At the LAK on r²SCAN geometries level, a Zn atom (bonded to 4 O; 3.16 Å from the defect) at an O vacancy (charge 0; the missing O was bonded to 1 In and 2 Ga; nearest metals Ga at 1.6 Å, Ga at 1.8 Å, In at 2.5 Å, Ga at 3.0 Å and Zn at 3.2 Å) in amorphous In-Ga-Zn oxide (In:Ga:Zn = 1:3:2) (remark: such values missed their lab check; a learned potential made the glass) shows a ⁶⁷Zn NMR quadrupolar coupling parameter C_Q of 14.5 MHz.
At the HSE06 on r²SCAN geometries level, a Zn atom (bonded to 5 O; to 4 O without the defect; 2.56 Å from the defect) at interstitial H (charge +1; as a hydroxyl; nearest metals Zn at 2.4 Å, Zn at 2.5 Å, Zn at 2.6 Å, Zn at 2.7 Å and In at 2.7 Å) in amorphous indium zinc oxide with an atomic In:Zn ratio of 1:2 (remark: such values missed their lab check; a learned potential made the glass; the sign means little, as η is near 1) shows a ⁶⁷Zn NMR quadrupolar coupling parameter C_Q of -12.4 MHz.
At the r2SCAN level, a Zn atom (bonded to 5 O; to 4 O without the defect; 3.02 Å from the defect) at an O vacancy (charge +2; the missing O was bonded to 2 In and 2 Zn; nearest metals In at 2.2 Å, Zn at 2.3 Å, Zn at 2.5 Å, In at 2.7 Å and Zn at 2.9 Å) in amorphous indium zinc oxide with an atomic In:Zn ratio of 1:1 (remark: such values missed their lab check; a learned potential made the glass; includes a lasting rearrangement of the glass) shows a ⁶⁷Zn NMR quadrupolar coupling parameter C_Q of -20.0 MHz and an EFG tensor asymmetry of 0.49.
At the HSE06 on r²SCAN geometries level, a Zn atom (bonded to 4 O; 3.47 Å from the defect) at an O vacancy holding one H (charge +1; as H on metal; the missing O was bonded to 1 In and 3 Zn; nearest metals Zn at 2.1 Å, Zn at 2.2 Å, Zn at 2.4 Å, In at 2.4 Å and Zn at 3.1 Å) in amorphous indium zinc oxide with an atomic In:Zn ratio of 1:5 (remark: such values missed their lab check; a learned potential made the glass) shows a ⁶⁷Zn NMR quadrupolar coupling parameter C_Q of -14.8 MHz.
According to r2SCAN, a Zn atom (with a share of the trapped electrons; neighbours O at 1.98, 2.04 and 2.14 Å; nearest metal Ga at 2.43 Å; 1.54 Å from the defect) at an O vacancy holding one H (charge -1; as H on metal; the missing O was bonded to 1 Ga and 2 Zn; nearest metals Zn at 1.5 Å, Ga at 1.6 Å, Zn at 1.9 Å, Ga at 3.2 Å and Zn at 3.2 Å) in amorphous gallium zinc oxide with an atomic Ga:Zn ratio of 1:2 (remark: such values missed their lab check; a learned potential made the glass; metals trap two of the electrons, and in HSE06 such forms are almost never as stable as charge +1) has a ⁶⁷Zn NMR quadrupolar coupling parameter C_Q of 24.8 MHz and an EFG tensor asymmetry of 0.43.
At the r2SCAN level, a Zn atom (bonded to 4 O; 3.85 Å from the defect) at an O vacancy (charge 0; the missing O was bonded to 1 Ga and 3 Zn; nearest metals Zn at 1.5 Å, Ga at 1.6 Å, Zn at 2.0 Å, Zn at 2.7 Å and Zn at 3.5 Å) in amorphous oxide with a metal composition of In:Ga:Zn = 1:3:6 (remark: such values missed their lab check; a learned potential made the glass) shows a ⁶⁷Zn NMR quadrupolar coupling parameter C_Q of 21.7 MHz and an EFG tensor asymmetry of 0.79.
At the LAK on r²SCAN geometries level, a Zn atom (bonded to 4 O; 3.06 Å from the defect) at an O vacancy with one H 2.2 Å away (charge -1; as H on metal; the missing O was bonded to 1 Ga and 3 Zn; the metals nearest to the vacant site are Zn at 1.5 Å, Zn at 1.9 Å, Zn at 2.1 Å, Ga at 2.3 Å and Ga at 3.4 Å) in amorphous gallium zinc oxide with an atomic Ga:Zn ratio of 1:1 (remark: such values missed their lab check; a learned potential made the glass; the structure isn't a minimum in HSE06; metals trap two of the electrons; the sign means little, as η is near 1) shows a ⁶⁷Zn NMR quadrupolar coupling parameter C_Q of 21.6 MHz.
According to HSE06 on r²SCAN geometries, a Zn atom (bonded to 5 O at 2.01 to 2.23 Å) in amorphous oxide with a metal composition of In:Ga:Zn = 5:1:3 (pristine, quenched model 5) (remark: such values missed their lab check; a learned potential made the glass) has a ⁶⁷Zn NMR quadrupolar coupling parameter C_Q of 9.0 MHz.
At the LAK on r²SCAN geometries level, a Zn atom (bonded to 4 O; 2.55 Å from the defect) at interstitial H (charge -1; as a hydroxyl; nearest metals Zn at 2.4 Å, Ga at 2.5 Å, Zn at 2.6 Å, Ga at 2.6 Å and In at 3.1 Å) in amorphous In-Ga-Zn oxide (In:Ga:Zn = 1:4:1) (remark: such values missed their lab check; a learned potential made the glass; metals trap two of the electrons, and in HSE06 such forms are almost never as stable as charge +1; includes a lasting rearrangement of the glass) shows a ⁶⁷Zn NMR quadrupolar coupling parameter C_Q of -25.5 MHz.
At the HSE06 on r²SCAN geometries level, a Zn atom (bonded to 4 O; 3.09 Å from the defect) at interstitial H (charge -1; as a hydroxyl; nearest metals Zn at 2.4 Å, Ga at 2.4 Å, Zn at 2.5 Å, Zn at 2.7 Å and Zn at 2.7 Å) in amorphous gallium zinc oxide with an atomic Ga:Zn ratio of 1:5 (remark: such values missed their lab check; a learned potential made the glass; metals trap two of the electrons, and in HSE06 such forms are almost never as stable as charge +1; includes a lasting rearrangement of the glass) shows a ⁶⁷Zn NMR quadrupolar coupling parameter C_Q of 25.8 MHz.
According to HSE06 on r²SCAN geometries, a Zn atom (bonded to 5 O at 2.01 to 2.38 Å) in amorphous gallium zinc oxide with an atomic Ga:Zn ratio of 5:1 (pristine, quenched model 6) (remark: such values missed their lab check; a learned potential made the glass) has a ⁶⁷Zn NMR quadrupolar coupling parameter C_Q of 18.9 MHz.
According to HSE06 on r²SCAN geometries, a Zn atom (bonded to 4 O; 3.06 Å from the defect) at an O vacancy holding two H (charge 0; as two H on metals; the missing O was bonded to 1 Ga and 3 Zn; nearest metals Zn at 1.9 Å, Zn at 2.0 Å, Zn at 2.5 Å, Ga at 3.2 Å and Zn at 3.3 Å) in amorphous oxide with a metal composition of In:Ga:Zn = 2:1:3 (remark: such values missed their lab check; a learned potential made the glass; the sign means little, as η is near 1) has a ⁶⁷Zn NMR quadrupolar coupling parameter C_Q of 12.2 MHz.